Simulation summary

When YbAg [Pnma] is calculated with DFT (r2SCAN), the unscreened free-carrier plasma energy ħω_p is 3.55 eV, the minimum Drude plasma frequency over polarization directions is 3.08 eV, the energy of the lowest plasmon mode is 4.28 eV, the width Δ(ħω) of the transparency band above the plasmon is 0.00 eV, the −Re(ε)/Im(ε) at a wavelength of 633 nm is 0.99 and the total solar absorptance of an opaque surface is 30 %.